Computed values

Compound, Symmetry, Functional, Remark, Result
Sc₂Se₃, C2/m, HSE06+SOC, -, undoped Seebeck coefficient with scattering by density of states (600 K) 258 μV/K; undoped Seebeck coefficient with scattering by density of states (900 K) 182 μV/K
SrAg₂Se₂, P3̄m1, r2SCAN+SOC, "The undoped crystal's own electrons and holes change the coefficient by 10 μV/K or more up to 10¹⁸ per cm³ at 900 K, and the second set's often at heavier doping and lower temperature too. Those values hang on the gap, and on giving electrons and holes the same relaxation time. r2SCAN usually makes a gap too narrow. HSE06 gives these bands a gap of 1.39 eV", undoped Seebeck coefficient with scattering by density of states (600 K) -792 μV/K; undoped Seebeck coefficient with scattering by density of states (900 K) -526 μV/K
Ca₂ZnPN, P2₁/m, r2SCAN+SOC, -, undoped Seebeck coefficient with scattering by density of states (600 K) 951 μV/K; undoped Seebeck coefficient with scattering by density of states (900 K) 648 μV/K
Mg₂Pt₃O₈, C2/m, r2SCAN+SOC, -, undoped Seebeck coefficient with scattering by density of states (900 K) -260 μV/K
DyP, Fm3̄m, r2SCAN+SOC, "The undoped crystal's own electrons and holes change the coefficient by 10 μV/K or more up to 10²⁰ per cm³ at 300 K, up to 10²¹ at 600 K and up to 10²¹ at 900 K, and the second set's often at heavier doping and lower temperature too. Those values, of which some even have their sign reversed, hang on the overlap, and on giving electrons and holes the same relaxation time. r2SCAN can close a real gap. In the DFT code and without spin-orbit coupling, HSE06 gives these bands no gap", undoped Seebeck coefficient with scattering by density of states (300 K) -5 μV/K; undoped Seebeck coefficient with scattering by density of states (600 K) -10 μV/K; undoped Seebeck coefficient with scattering by density of states (900 K) -15 μV/K
CsCl-type LiAg, -, r2SCAN+SOC, "The undoped crystal's own electrons and holes change the coefficient by 10 μV/K or more up to 10²⁰ per cm³ at 300 K, up to 10²¹ at 600 K and up to 10²¹ at 900 K, and the second set's often at heavier doping and lower temperature too. Those values, of which some even have their sign reversed, hang on the overlap, and on giving electrons and holes the same relaxation time. r2SCAN can close a real gap. HSE06 gives these bands no gap", undoped Seebeck coefficient with scattering by density of states (300 K) 0 μV/K; undoped Seebeck coefficient with scattering by density of states (600 K) 1 μV/K; undoped Seebeck coefficient with scattering by density of states (900 K) 2 μV/K
Pt3Sb, I4/mmm, HSE06+SOC, -, undoped Seebeck coefficient with scattering by density of states (300 K) -26 μV/K; undoped Seebeck coefficient with scattering by density of states (600 K) -38 μV/K; undoped Seebeck coefficient with scattering by density of states (900 K) -45 μV/K
high-pressure delta-V₂O₅, -, r2SCAN+SOC, -, undoped Seebeck coefficient with scattering by density of states (900 K) -442 μV/K
ordered In₀.₅Al₀.₅As, R3m, HSE06+SOC, -, undoped Seebeck coefficient with scattering by density of states (900 K) -708 μV/K
BaAg2SnSe3S, P1, r2SCAN+SOC, "The undoped crystal's own electrons and holes change the coefficient by 10 μV/K or more up to 10¹⁸ per cm³ at 600 K and up to 10¹⁹ at 900 K, and the second set's often at heavier doping and lower temperature too. Those values hang on the gap, and on giving electrons and holes the same relaxation time. r2SCAN usually makes a gap too narrow. HSE06 gives these bands a gap of 0.98 eV", undoped Seebeck coefficient with scattering by density of states (300 K) -368 μV/K; undoped Seebeck coefficient with scattering by density of states (600 K) -187 μV/K; undoped Seebeck coefficient with scattering by density of states (900 K) -82 μV/K
La₂Ti₂O₅S₂, I4/mmm, r2SCAN+SOC, "The undoped crystal's own electrons and holes change the coefficient by 10 μV/K or more up to 10¹⁸ per cm³ at 900 K, and the second set's often at heavier doping and lower temperature too. Those values hang on the gap, and on giving electrons and holes the same relaxation time. r2SCAN usually makes a gap too narrow. HSE06 gives these bands a gap of 1.98 eV", undoped Seebeck coefficient with scattering by density of states (600 K) 150 μV/K; undoped Seebeck coefficient with scattering by density of states (900 K) -83 μV/K
CdZnTeSe, R3m, HSE06+SOC, -, undoped Seebeck coefficient with scattering by density of states (900 K) -771 μV/K
CdZn4Se5, R3m, r2SCAN+SOC, -, undoped Seebeck coefficient with scattering by density of states (900 K) -723 μV/K
stibnite Sb₂S₃, Pnma, HSE06+SOC, -, undoped Seebeck coefficient with scattering by density of states (900 K) -592 μV/K
TaPtGa, F-43m, r2SCAN+SOC, "The undoped crystal's own electrons and holes change the coefficient by 10 μV/K or more up to 10¹⁸ per cm³ at 900 K, and the second set's often at heavier doping and lower temperature too. Those values hang on the gap, and on giving electrons and holes the same relaxation time. HSE06 gives these bands a gap of 1.49 eV", undoped Seebeck coefficient with scattering by density of states (600 K) -683 μV/K; undoped Seebeck coefficient with scattering by density of states (900 K) -485 μV/K
Ag2BiO3, Pnn2, r2SCAN+SOC, "The undoped crystal's own electrons and holes change the coefficient by 10 μV/K or more up to 10¹⁹ per cm³ at 900 K, and the second set's often at heavier doping and lower temperature too. Those values hang on the gap, and on giving electrons and holes the same relaxation time. r2SCAN usually makes a gap too narrow. HSE06 gives these bands a gap of 1.50 eV", undoped Seebeck coefficient with scattering by density of states (600 K) 683 μV/K; undoped Seebeck coefficient with scattering by density of states (900 K) 439 μV/K
BiCuOSe, P4/nmm, r2SCAN+SOC, "The undoped crystal's own electrons and holes change the coefficient by 10 μV/K or more up to 10¹⁸ per cm³ at 300 K, up to 10²⁰ at 600 K and up to 10²⁰ at 900 K, and the second set's often at heavier doping and lower temperature too. Those values, of which some even have their sign reversed, hang on the gap, and on giving electrons and holes the same relaxation time. r2SCAN usually makes a gap too narrow. HSE06 gives these bands a gap of 0.72 eV", undoped Seebeck coefficient with scattering by density of states (300 K) -317 μV/K; undoped Seebeck coefficient with scattering by density of states (600 K) -144 μV/K; undoped Seebeck coefficient with scattering by density of states (900 K) -109 μV/K
B20 RuGe, P213, r2SCAN+SOC, "The undoped crystal's own electrons and holes change the coefficient by 10 μV/K or more up to 10²⁰ per cm³ at 300 K, up to 10²¹ at 600 K and up to 10²¹ at 900 K, and the second set's often at heavier doping and lower temperature too. Those values, of which some even have their sign reversed, hang on the gap, and on giving electrons and holes the same relaxation time. HSE06 gives these bands a gap of 0.52 eV", undoped Seebeck coefficient with scattering by density of states (300 K) 108 μV/K; undoped Seebeck coefficient with scattering by density of states (600 K) 63 μV/K; undoped Seebeck coefficient with scattering by density of states (900 K) 59 μV/K
Rb₃As, P6₃/mmc, HSE06+SOC, -, undoped Seebeck coefficient with scattering by density of states (300 K) -570 μV/K; undoped Seebeck coefficient with scattering by density of states (600 K) -243 μV/K; undoped Seebeck coefficient with scattering by density of states (900 K) -153 μV/K
TlTmSe₂, R3̄m, r2SCAN+SOC, -, undoped Seebeck coefficient with scattering by density of states (900 K) 680 μV/K
GeSb4S7, P21/m, HSE06+SOC, -, undoped Seebeck coefficient with scattering by density of states (900 K) -775 μV/K
HfZrTiPd₄As₄, Pm, r2SCAN+SOC, "The undoped crystal's own electrons and holes change the coefficient by 10 μV/K or more up to 10²⁰ per cm³ at 300 K, up to 10²¹ at 600 K and up to 10²¹ at 900 K, and the second set's often at heavier doping and lower temperature too. Those values hang on the overlap, and on giving electrons and holes the same relaxation time. r2SCAN can close a real gap. HSE06 gives these bands no gap", undoped Seebeck coefficient with scattering by density of states (300 K) 14 μV/K; undoped Seebeck coefficient with scattering by density of states (600 K) 25 μV/K; undoped Seebeck coefficient with scattering by density of states (900 K) 33 μV/K
Sr₂CaBi₂, P3̄m1, r2SCAN+SOC, "The undoped crystal's own electrons and holes change the coefficient by 10 μV/K or more up to 10¹⁸ per cm³ at 600 K and up to 10¹⁹ at 900 K, and the second set's often at heavier doping and lower temperature too. Those values hang on the gap, and on giving electrons and holes the same relaxation time. r2SCAN usually makes a gap too narrow. HSE06 gives these bands a gap of 0.32 eV", undoped Seebeck coefficient with scattering by density of states (300 K) -611 μV/K; undoped Seebeck coefficient with scattering by density of states (600 K) -303 μV/K; undoped Seebeck coefficient with scattering by density of states (900 K) -184 μV/K
Sc2OSe2, C2/m, HSE06+SOC, -, undoped Seebeck coefficient with scattering by density of states (900 K) 345 μV/K